DFT results

Compound & Space group & Method & Result \\
\hline
Bi2Te7Cl8 & P-1 & r2SCAN+rVV10 & distance to the convex hull 0.0 meV per atom; cohesive energy 2.66 eV/atom; density ρ 5.11 g/cc; E_form (SOC) -0.658 eV/atom \\
Fe₂CoGaN & #123 & r²SCAN & product of resistivity and electron mean free path along the least favourable axis 22.8 ×10⁻¹⁶ Ω m²; current spin polarisation P 20 % \\